First-principles data

Crystal, Space group, System, Functional, Remark, Result
YCuRh2C, "P4/mmm, tetragonal", -, r2SCAN+D3(BJ)-ATM, -, density of states within about 0.2 eV of the Fermi level 0.617 states/eV per atom
MnCo, "Pmma, orthorhombic", under biaxial strain of -0.5% in the (001) plane, DFT (PBEsol), -, "density of states within about 0.2 eV of the Fermi level 0.942 states/eV per atom; mean Fermi velocity 2.865 10⁵ m/s; energy relative to the unstrained cell 0.965 meV/atom; mean in-plane stress, positive in tension -3.375 GPa"
Hf2V2CN3, Cmmm, -, DFT-LDA, -, density of states within about 0.2 eV of the Fermi level 0.531 states/eV per atom
ZrWN2, "P-6m2, hexagonal", -, r2SCAN+SOC, -, density of states within about 0.2 eV of the Fermi level 0.379 states/eV per atom; mean Fermi velocity 5.777 10⁵ m/s
Ag3Al, "P63/mmc, hexagonal", -, DFT-LDA, -, density of states within about 0.2 eV of the Fermi level 0.300 states/eV per atom
Ti2RhNi, "P4/mmm, tetragonal", -, DFT-LDA, -, density of states within about 0.2 eV of the Fermi level 1.201 states/eV per atom; mean Fermi velocity 2.716 10⁵ m/s
Mo3Se4Te2, "P-3m1, trigonal", -, hybrid DFT (HSE06), -, density of states within about 0.2 eV of the Fermi level 0.229 states/eV per atom
CaIrSn, "P4/nmm, tetragonal", -, optB86b-vdW, -, density of states within about 0.2 eV of the Fermi level 0.489 states/eV per atom
TiAu5, "Cmmm, orthorhombic", -, DFT (r2SCAN), -, density of states within about 0.2 eV of the Fermi level 0.554 states/eV per atom; spin polarisation near the Fermi level 27.35 %; largest spin moment on one atom 0.829 μB
MnNiCu2, I4/mmm, on the lattice of MnPtCu2, hybrid DFT (HSE06), -, density of states within about 0.2 eV of the Fermi level 0.257 states/eV per atom; spin polarisation near the Fermi level -6.42 %; largest spin moment on one atom 4.299 μB
BaLa2Zn2, "Cmmm, orthorhombic", keeping the BaCa2Zn2 lattice, r2SCAN+SOC, -, density of states within about 0.2 eV of the Fermi level 1.533 states/eV per atom
Mg2CdCuS4, "R3m, rhombohedral", -, DFT (PBEsol), -, density of states within about 0.2 eV of the Fermi level 0.557 states/eV per atom
Cu2In, Cmcm, at 4 GPa, DFT (PBEsol), -, density of states within about 0.2 eV of the Fermi level 0.276 states/eV per atom
Hf2InC, R-3m, -, LDA (VWN), -, density of states within about 0.2 eV of the Fermi level 0.246 states/eV per atom; mean Fermi velocity 6.132 10⁵ m/s
BaSr2AlO, "P4/mmm, tetragonal", -, DFT (PBEsol), -, density of states within about 0.2 eV of the Fermi level 0.812 states/eV per atom; shear modulus (Hill average) 23.98 GPa; Young's modulus (Hill average) 60.09 GPa; elastic constant C11 64.95 GPa; elastic constant C12 39.19 GPa; elastic constant C13 20.21 GPa
PbSi3Ge4, "R3m, rhombohedral", under biaxial strain of -2.25% in the (0001) plane, DFT (PBEsol), -, "density of states within about 0.2 eV of the Fermi level 0.197 states/eV per atom; energy relative to the unstrained cell 10.61 meV/atom; mean in-plane stress, positive in tension -3.053 GPa"
CaYSe2, "P4/mmm, tetragonal", -, SCAN+rVV10, -, density of states within about 0.2 eV of the Fermi level 0.304 states/eV per atom; mean Fermi velocity 7.826 10⁵ m/s
SrSi2 (strontium disilicide), "P4/nmm, tetragonal", -, OFR2, -, density of states within about 0.2 eV of the Fermi level 0.547 states/eV per atom
PbZnSnTe3, "Imm2, orthorhombic", -, MVS, -, density of states within about 0.2 eV of the Fermi level 0.105 states/eV per atom
Ru2CuAl3, "Cmmm, orthorhombic", -, HISS, -, density of states within about 0.2 eV of the Fermi level 0.173 states/eV per atom; shear modulus (Hill average) 128.6 GPa; Young's modulus (Hill average) 317.6 GPa; Poisson's ratio (Hill average) 0.235; longitudinal speed of sound in a polycrystal 7.067 km/s; transverse speed of sound in a polycrystal 4.162 km/s
Pt2AgGa2, "P-3m1, trigonal", -, PBEsol+SOC, -, density of states within about 0.2 eV of the Fermi level 0.352 states/eV per atom
Ni2AuZn, "Cmmm, orthorhombic", -, hybrid DFT (HSE06), "doubtful: the average over energy may be far from the value at the Fermi level itself, and can even change the other way", density of states within about 0.2 eV of the Fermi level 0.285 states/eV per atom
Rh2PdZn3, "P4/mmm, tetragonal", external pressure of 12 GPa, BEEF-vdW, -, density of states within about 0.2 eV of the Fermi level 0.394 states/eV per atom
A15 niobium-tin, "Pm-3n, cubic", -, v2-sregTM, -, density of states within about 0.2 eV of the Fermi level 1.456 states/eV per atom
LaGaSi, "Pmmm, orthorhombic", -, optPBE-vdW, -, density of states within about 0.2 eV of the Fermi level 0.331 states/eV per atom
NbRuAl2, "P4/mmm, tetragonal", -, DFT (r2SCAN), -, "density of states within about 0.2 eV of the Fermi level 0.566 states/eV per atom; mean Fermi velocity 4.253 10⁵ m/s; Drude plasma energy (mean over directions) 5.427 eV; Drude plasma energy (in the basal plane) 5.456 eV; Drude plasma energy (along c) 5.367 eV; resistivity times mean free path, ρλ (mean over directions) 9.723 10⁻¹⁶ Ω m²"
Ta2SiGe, Cmmm, -, DFT (PBEsol), -, density of states within about 0.2 eV of the Fermi level 0.424 states/eV per atom; mean Fermi velocity 7.313 10⁵ m/s; shear modulus (Hill average) 82.28 GPa; Young's modulus (Hill average) 214.9 GPa; Poisson's ratio (Hill average) 0.306; longitudinal speed of sound in a polycrystal 4.939 km/s
Ti5Si, "Cmmm, orthorhombic", -, hybrid DFT (HSE06), -, density of states within about 0.2 eV of the Fermi level 0.504 states/eV per atom
Ba5In, P4/mmm, +2.4% biaxial strain in the (100) plane, HSE12, -, "density of states within about 0.2 eV of the Fermi level 1.038 states/eV per atom; energy relative to the unstrained cell 5.351 meV/atom; mean in-plane stress, positive in tension 0.585 GPa"
Zn4Te3O, "P-43m, cubic", -, OFR2, doubtful, density of states within about 0.2 eV of the Fermi level 0.255 states/eV per atom
Ta2ZrMoP4, "Pmm2, orthorhombic", -, SCAN, -, density of states within about 0.2 eV of the Fermi level 0.242 states/eV per atom
Mg2Y2CuAu3, "I4mm, tetragonal", -, vdW-DF, -, density of states within about 0.2 eV of the Fermi level 0.542 states/eV per atom